film of PdCoO2(0001) (R-3m) on NiTiO3(0001) (R-3) by r2SCAN+rVV10 (remark: this method failed a lab check: work of separation) => W_sep 2.48 J/m2
GeAsP (space group C2) by r2SCAN+rVV10 => root-mean-square displacement of germanium atoms along a at 298 K 0.122 Å, u_rms(Ge) along b at 298 K 0.085 Å, root-mean-square displacement of germanium along the c axis at 298 K 0.084 Å, root-mean-square displacement of arsenic atoms along a at 298 K 0.110 Å, u_rms(As) along b at 298 K 0.099 Å, root-mean-square displacement of arsenic along the c axis at 298 K 0.098 Å
MgCuAs (space group P4/nmm), magnesium self-interstitial (Mg_i), in the growth regime where the defect forms most readily by r2SCAN with HSE06 band edges (remark: further charges may be stable) => defect formation energy ΔHD,q (q = +2, EF = EV) 2.61 eV, defect formation energy ΔHD,q (q = +1, EF = EV) 2.79 eV, defect formation energy ΔHD,q (q = 0, EF = EV) 3.01 eV
Mg2InPN4 (space group Pmn21), indium self-interstitial (In_i), reservoirs: phases into which the host would decompose by r2SCAN with HSE06 band edges (remark: further charges may be stable) => midgap formation energy 4.84 eV
BiIrCl6 (space group C2) by r2SCAN+rVV10 => magnitude of the Ir quadrupole coupling constant 41.3 MHz, frequency of the uppermost Ir NQR line 22.7 MHz
InGaF6 (space group R-3), holes by HSE06+SOC (remark: The holes are so heavy that they may hop rather than move in bands, which the calculation assumes) => peak τ-scaled power factor σS²/τ at 300 K 18 ×10¹⁰ W/(m K² s), peak τ-scaled power factor σS²/τ at 600 K 18 ×10¹⁰ W/(m K² s), peak τ-scaled power factor σS²/τ at 900 K 15 ×10¹⁰ W/(m K² s)
amorphous GeO2, cadmium on the germanium site (Cd_Ge), site average by hybrid DFT (HSE06) (remark: this method missed its lab check; a learned potential made the glass) => E_vert(-1→0) referenced to the valence band maximum 0.93 eV, vertical transition level (-1 → 0), depth below the conduction band minimum 4.31 eV
Ni4Rh3Ir2 (space group C2/m) by r2SCAN+SOC => orbital contribution to the Ir magnetic moment with spins oriented along [0.07 0 1] 0.018 Bohr magnetons, orbital moment μL of Ir for b-axis magnetisation 0.043 Bohr magnetons